Simulation summary

Formula  Symmetry  System  Theory  Remark  Result
rhombohedral WS2  -  +1.2% [11-20]/[1-100] shear strain  PET-OMat-S+D3(BJ) (machine-learned potential)  -  energy relative to the unstrained cell 0.783 meV/atom; shear stress 1.151 GPa
ZrS3  P2_1/m, No. 11  +3% axial strain along [010] at fixed cross-section  GFN1-xTB (tight binding)  doubtful: it relaxed to a cell whose proportions differ from the given one's by over 8%  energy relative to the unstrained cell 6.009 meV/atom; uniaxial stress, positive in tension 3.322 GPa
A15 SnTa3  -  -1.5% axial strain along [111] at fixed cross-section  PET-OMAD-S (machine-learned potential)  -  energy relative to the unstrained cell 2.981 meV/atom; uniaxial stress, positive in tension -3.640 GPa
Hf2TiN2  R-3m  +1.12% shear strain between [0001] and [1-100]  PET-OMAD-S (machine-learned potential)  -  energy relative to the unstrained cell 0.617 meV/atom; shear stress 1.383 GPa
NaLi3B2F10  C2/m  -0.5% biaxial strain in the (001) plane  PET-OMat-S (machine-learned potential)  -  energy relative to the unstrained cell 0.143 meV/atom; mean in-plane stress, positive in tension -0.412 GPa
rock-salt BaO  Fm-3m  +2.4% biaxial strain in the (001) plane  r²SCAN  -  energy relative to the unstrained cell 10.01 meV/atom; mean in-plane stress, positive in tension 2.946 GPa
Mg2Hg2Se3Te  P3m1  -1% biaxial strain in the (0001) plane  r2SCAN+D4  -  energy relative to the unstrained cell 1.498 meV/atom; mean in-plane stress, positive in tension -0.810 GPa
ZnSe  -  +1.5% [111] uniaxial strain  PBEsol+U  -  energy relative to the unstrained cell 1.226 meV/atom; uniaxial stress, positive in tension 1.445 GPa